bare MgO(100), surface O atom (bonded to 4 Mg, and to Mo of the adsorbate; 0.5 Å above the adsorbate-free surface's top heavy atom) beside intact adsorbed MoF6, coverage 0.71 per nm²; PBEsol ΔSCF on r2SCAN+rVV10 geometries (remark: its lab check passed, but had no case like this; a bond of the surface opens; less sure, as electrons probably drifted into a level that the hole pulls down); O 1s binding energy (referenced to the vacuum level of the adsorbate-free surface, calibrated to one measured line) 535.44 eV; ΔEB(O 1s) relative to the substrate line 1.40 eV